First-principles data

compound; symmetry; system; functional; remark; result
tetragonal Si2CGe; P-4m2; -; GGA-PBEsol; -; "cell parameter a 3.411 Å; unit-cell parameter c 5.114 Å; ρ 3.929 g/cm^3; nearest-neighbor distance averaged over all atoms 2.058 Å"
trigonal ordered MnS0.5Se0.5; P3m1; +0.8% (10-10) biaxial strain; GGA-PBEsol; not the ground state; "average vF 1.735 10⁵ m/s; maximum spin magnetic moment on a single atom 4.220 μB; E_strain 0.369 meV per atom; mean in-plane normal stress in the tension-positive convention 0.495 GPa"
tetragonal HfGeSi2O8; I-4m2; lattice parameters set to HfSnSi2O8 values; LDA; -; CBM effective mass 0.32 mₑ
trigonal WAlN2; P3m1; -1.5% (0001) biaxial strain; GGA-PBE; -; "cell parameter a 2.952 Å; unit-cell parameter c 5.850 Å; ρ 8.982 g/cm^3; nearest-neighbor distance averaged over all atoms 1.898 Å; shortest Al nearest-neighbour distance 1.838 Å; maximum distance from Al to its first-shell neighbors 1.877 Å"
Pt2CuAl; I-4m2; -; PET-MAD-S 1.6 (machine-learned potential); -; incompressibility 189 GPa
monoclinic Ta2HfNbV2C4; Pm; -; AM05; -; E_form -0.6 eV/atom
ZrWC2; P4/mmm; on the lattice of ZrTaC2; PET-OMat-S (machine-learned potential); -; "G_Hill 158.8 GPa; Young's modulus (Voigt–Reuss–Hill average) 390.6 GPa; c11 430.6 GPa; c12 174.9 GPa; c13 107.6 GPa; c33 528.7 GPa"
Pd2CoNiO4; P2/m; -; GGA-PBEsol; -; "N(E) within ~0.2 eV of EF 0.532 states/eV per atom; spin polarization P close to the Fermi level 47.71 %; maximum spin magnetic moment on a single atom 0.586 μB"
trigonal PbCd2SSe2; P-3m1; +2.4% (0001) biaxial strain; PET-MAD-S 1.6 (machine-learned potential); -; volume 25 Å³/atom
orthorhombic CaCuOS; Cmcm; -; MACE-MPA-0 (machine-learned potential); doubtful: it relaxed to a cell whose proportions differ from the given one's by over 8%; volume 16 Å³/atom
SnBiSbTe4; -; nanosheet, uniaxial strain εyy = +3%, y in-plane and ⊥ shortest lattice vector; GGA-PBE; -; theoretical lowest direct bandgap 0.814 eV
Sn4SSe2Te; Pmm2; -2% biaxial strain in the (001) plane; GGA-PBEsol; -; "maximum distance from Sn to its first-shell neighbors 3.204 Å; ε⊥ (normal to the (001) plane) 1.515 %"
trigonal HfZrTiS6; P3m1; -; GGA-PBE; -; N(E) within ~0.2 eV of EF 0.343 states/eV per atom
orthorhombic ordered Sn0.1Ge0.9; Imm2; +2.25% [100] uniaxial strain; CHGNet 0.3.0 (machine-learned potential); -; volume 25 Å³/atom
PdNiSi2; Pmn21; -; GGA-PBEsol; -; volume 13 Å³/atom
monoclinic Ga5P3AsSb; Cm; -; GFN1-xTB (tight binding); -; incompressibility 63 GPa